First-principles data

We ran r2SCAN+SOC on substitutional In on the Sn site (In_Sn) in SnGe4 (tin germanide) (space group No. 88) (1-in-6 replacement) and found that its electronic density of states near the Fermi level (within about 0.4 eV) is 0.145 states/eV per atom.

We ran hybrid DFT (HSE06) on substitutional Zn on the Ga site (Zn_Ga) (4-fold site) in Sr-Au-Ag-Ga compound Sr2Au4AgGa3 (space group No. 21) (1-in-9 replacement) and found that its electronic density of states near the Fermi level (within about 0.4 eV) is 0.354 states/eV per atom.

When a freestanding sheet of TaNi2Te3 (tantalum nickel telluride) is calculated with DFT (PBEsol), the electronic density of states near the Fermi level (within about 0.4 eV) is 0.540 states/eV per atom.

We ran DFT (LDA) on Ti3AlB4 (titanium aluminum boride) (space group No. 47) and found that its electronic density of states near the Fermi level (within about 0.4 eV) is 0.448 states/eV per atom.

We ran DFT (PBEsol) on BIrNSr (space group No. 129) and found that its electronic density of states near the Fermi level (within about 0.4 eV) is 0.422 states/eV per atom.

We ran DFT (r2SCAN) on Ba2AgO3 (barium silver oxide) (space group No. 71) and found that its electronic density of states near the Fermi level (within about 0.4 eV) is 0.113 states/eV per atom.

When a neutral missing La atom (v_La) (6-fold site) in B2La5N4O2 (space group No. 2) (26-atom simulation cell) is calculated with DFT (LDA), the electronic density of states near the Fermi level (within about 0.4 eV) is 0.169 states/eV per atom.

When a neutral Ag-on-Cu antisite in Sc4Pt2AgCu (space group R-3m) (32-atom cell) is calculated with hybrid DFT (HSE06), the electronic density of states near the Fermi level (within about 0.4 eV) is 0.502 states/eV per atom.

When a neutral missing Pt atom (v_Pt) (site 5 of 5) in Sc-Pt-Sn compound ScPt12Sn3 (space group No. 123) (32-atom simulation cell) is calculated with DFT (LDA), the electronic density of states near the Fermi level (within about 0.4 eV) is 0.440 states/eV per atom.

We ran rVV10 on a neutral missing Nb atom (v_Nb) in Nb2S5SeW (space group No. 8) (36-atom simulation cell) and found that its electronic density of states near the Fermi level (within about 0.4 eV) is 0.608 states/eV per atom.

When substitutional Al on the Si site (Al_Si) (site 2 of 4) in Ge2Si8TaW4 (space group No. 139) (Al doping level: 6.25%) is calculated with SOGGA, the electronic density of states near the Fermi level (within about 0.4 eV) is 0.210 states/eV per atom.

When a neutral missing Pd atom (v_Pd) (site 1 of 5) in Pt-Pd-Bi compound PtPd12Bi3 (space group No. 123) (32-atom simulation cell) is calculated with DFT (r2SCAN), the electronic density of states near the Fermi level (within about 0.4 eV) is 0.717 states/eV per atom.

We ran DFT (PBEsol) on substitutional Zn on the Co site (Zn_Co) (site 4 of 4) in Co-Ag-Cu compound Co2AgCu2 (space group No. 156) (Zn doping level: 25%) and found that its electronic density of states near the Fermi level (within about 0.4 eV) is 0.591 states/eV per atom, its spin polarization around the Fermi energy is -39.08 %, its total spin magnetic moment of the cell is 4.697 Bohr magnetons and its largest local spin magnetic moment μ_spin is 1.644 Bohr magnetons.

We ran MS0 on Ti8AlC4 (titanium aluminum carbide) (space group No. 87) and found that its electronic density of states near the Fermi level (within about 0.4 eV) is 0.556 states/eV per atom.

We ran WC on a neutral missing Mo atom (v_Mo) in ZrMo2N3 (zirconium molybdenum nitride) (space group No. 193) (36-atom simulation cell) and found that its electronic density of states near the Fermi level (within about 0.4 eV) is 0.398 states/eV per atom.

We ran r2SCAN-L on HfSe2Te2Zr (space group No. 156) and found that its electronic density of states near the Fermi level (within about 0.4 eV) is 0.221 states/eV per atom.